First-principles data

1. Zr2V12Fe5 (R-3m, #166): DFT (PBE) maximum spin magnetic moment on a single atom 2.040 Bohr magnetons